Within r²SCANh, of the electrons alone, at long wavelengths, kesterite Ag₂ZnSiSe₄ is found to have a double refraction of 0.057 and an index of refraction of 2.552. Within DD-RSH-CAM with spin-orbit coupling, YAlSe3 (Pm) is found to have a calculated lowest direct band-to-band transition energy minus band gap in DD-RSH-CAM of 0.02 eV. Sr₄PtO₆ (R3̄c, rhombohedral) was studied in DFT-r2SCAN, where its κ_L along the highest-κ direction at room temperature (r2SCAN, BTE) equals 4.20 W/m-K. ordered Sr₀.₅Ca₀.₅TiO₃ (110) (Cmcm, orthorhombic) was studied in DFT-r2SCAN, where its surface energy γ equals 1.22 J/m2. Ag₂ZnSiSe₃S (Cm, monoclinic) was studied in phonons at Γ and the response to a field (r²SCAN), where its DC dielectric constant specified in the AMSET settings equals 9.7 and its effective polar optical phonon energy equals 26 meV. Na5Zr2F13 (C2/m) was studied in DFT-r2SCAN, where its density equals 3.42 g/cc, its E_hull (compound itself excluded from the hull) equals -13 meV atom⁻¹ and its cohesive energy of the solid equals 5.00 eV/atom. VS₃ (P2₁/m, monoclinic) was studied in r²SCAN+rVV10, where its ΔE_f equals -0.79 eV/atom. Within isotropic Eliashberg theory in PBEsol, Ti₃ON (R3c, rhombohedral) is found to have an isotropic Eliashberg T_c of 5.3 K. Li₂SrBi₂ (111) (P4/nmm, tetragonal) was studied in r²SCAN+rVV10, where its surface energy γ equals 0.65 J/m2. Within r²SCAN+D4, GeSiTe₃ (P2₁/c, monoclinic) is found to have a calculated band gap E_g of 1.00 eV. La₃Pt₄In₇ (C2/m, monoclinic) (gap: HSE06, wavelength: 193, period: 100, width: 30, height: 150) was studied in Meep, on r²SCAN, where its wire grid polariser extinction ratio (ER) at 193 nm equals 14.9 dB and its transmittance of the wire-grid polarizer at 193 nm equals 27 %. Within DFT-r2SCAN, LaMg₂Bi₂ (112̄1) (P3̄m1, trigonal) is found to have a workfunction of 3.54 eV.